Computed values

SCAN predicts that CaMgCo4S8 (F-43m, no. 216) has an electron effective mass of 0.51 m₀.